Simulation summary

Within PBEsol+DMFT, tetragonal InZnRh2 [P4/mmm] is found to have a largest lasting magnetic moment of any d shell in the paramagnetic regime of 0.037 μB, a largest instantaneous d-shell magnetic moment of 1.110 μB and a quasiparticle mass enhancement 1/Z of 1.146.
rhombohedral RhRbCs2F6 [R-3] was studied in PBEsol+DMFT, where its largest lasting magnetic moment of any d shell in the paramagnetic regime equals 0.000 μB and its largest instantaneous d-shell magnetic moment equals 0.795 μB.
orthorhombic FeAs2O [Pmc2_1] was studied in PBEsol+DMFT, where its largest lasting magnetic moment of any d shell in the paramagnetic regime equals 3.762 μB and its largest instantaneous d-shell magnetic moment equals 3.804 μB.
Within PBEsol+DMFT, cubic NbTiF6 [Fm-3m] is found to have a largest lasting magnetic moment of any d shell in the paramagnetic regime of 1.884 μB and a largest instantaneous d-shell magnetic moment of 2.039 μB.
cubic ZnIrTiMg [F-43m] was studied in PBEsol+DMFT, where its largest lasting magnetic moment of any d shell in the paramagnetic regime equals 0.213 μB, its largest instantaneous d-shell magnetic moment equals 1.656 μB and its quasiparticle mass enhancement 1/Z equals 1.135.
NbPt2S2Se4 [P3m1] was studied in PBEsol+DMFT, where its largest lasting magnetic moment of any d shell in the paramagnetic regime equals 0.253 μB, its largest instantaneous d-shell magnetic moment equals 1.703 μB and its quasiparticle mass enhancement 1/Z equals 1.176.
tetragonal Ga2MoVTa2 [P-4m2] (keeping the Hf2VMoGa2 lattice) was studied in PBEsol+DMFT, where its largest lasting magnetic moment of any d shell in the paramagnetic regime equals 0.148 μB, its largest instantaneous d-shell magnetic moment equals 1.829 μB and its quasiparticle mass enhancement 1/Z equals 1.099.
cubic InPdRuMg [F-43m] was studied in PBEsol+DMFT, where its largest lasting magnetic moment of any d shell in the paramagnetic regime equals 0.158 μB, its largest instantaneous d-shell magnetic moment equals 1.402 μB and its quasiparticle mass enhancement 1/Z equals 1.256.
Within PBEsol+DMFT, LiNi2IO6 [R3] is found to have a largest lasting magnetic moment of any d shell in the paramagnetic regime of 1.891 μB and a largest instantaneous d-shell magnetic moment of 1.924 μB.
Within PBEsol+DMFT, orthorhombic Sn3Co2Mn [Cmmm] (under biaxial strain of +1% in the (100) plane) is found to have a largest lasting magnetic moment of any d shell in the paramagnetic regime of 3.032 μB and a largest instantaneous d-shell magnetic moment of 3.272 μB.
trigonal WVS2Te2 [P3m1] (keeping the NbWS2Te2 lattice) was studied in PBEsol+DMFT, where its largest lasting magnetic moment of any d shell in the paramagnetic regime equals 0.699 μB, its largest instantaneous d-shell magnetic moment equals 1.944 μB and its quasiparticle mass enhancement 1/Z equals 1.614.
Within PBEsol+DMFT, trigonal Al9AgMoW [P312] is found to have a largest lasting magnetic moment of any d shell in the paramagnetic regime of 0.408 μB, a largest instantaneous d-shell magnetic moment of 1.799 μB and a quasiparticle mass enhancement 1/Z of 1.144.
Within PBEsol+DMFT, trigonal Ni2LaAlAs2 [P-3m1] is found to have a largest lasting magnetic moment of any d shell in the paramagnetic regime of 0.000 μB, a largest instantaneous d-shell magnetic moment of 0.936 μB and a quasiparticle mass enhancement 1/Z of 1.080.
Within PBEsol+DMFT, tetragonal AlTiCo2 [P4/mmm] is found to have a largest lasting magnetic moment of any d shell in the paramagnetic regime of 0.286 μB, a largest instantaneous d-shell magnetic moment of 1.594 μB and a quasiparticle mass enhancement 1/Z of 1.559.
Within PBEsol+DMFT, C11b molybdenum digermanide (uniaxial [001] strain of -1.6%) is found to have a largest lasting magnetic moment of any d shell in the paramagnetic regime of 0.000 μB, a largest instantaneous d-shell magnetic moment of 1.707 μB and a quasiparticle mass enhancement 1/Z of 1.069.
cubic TiYF6 [Fm-3m] was studied in PBEsol+DMFT, where its largest lasting magnetic moment of any d shell in the paramagnetic regime equals 0.976 μB and its largest instantaneous d-shell magnetic moment equals 1.206 μB.